DFT results

Crystal; Symmetry; System; Method; Remark; Result
Al2Zn4Ba2SiGe; Amm2; ε_[001] = -1.5%, uniaxial; DFT (PBEsol); without LO-TO splitting; highest Γ-point phonon frequency 347 1/cm
BeKAs; P-6m2; -; PET-MAD-S 1.6+D3(BJ) (machine-learned potential); -; average volume per atom 22.1 Å³/atom
AlIn2P3; P-3m1; (0001)-plane biaxial strain: -3%, cell clamped out of plane; WC; -; calculated band-gap energy 0.00 eV
SrCaPbSnO6; Pc; -; MACE-MPA-0 (machine-learned potential); -; "G_VRH 61.14 GPa; polycrystalline Young's modulus (Hill) 157.9 GPa; highest Γ-point phonon frequency of the simulation cell 632.7 1/cm; ΔH_mix relative to Sr2PbSnO6 (P21/c) and Ca2PbSnO6 (P21/c) 6.589 meV atom⁻¹; polycrystalline Poisson's ratio ν (Hill average) 0.292; speed of sound (longitudinal, polycrystalline) 5.654 km s⁻¹"
CuSr6N; C2/m; -; PET-MAD-S 1.6 (machine-learned potential); -; formation energy -0.19 eV/atom
CuAg2AsS4; I-42m; -; SCAN+rVV10; -; formation energy -0.19 eV/atom
Y2TeH4; R-3m; on the lattice of La2TeH4; mBEEF; -; calculated min. direct gap 1.977 eV
BiInS3; Cmc2_1; -; rVV10; -; conduction-band effective mass 0.32 m_0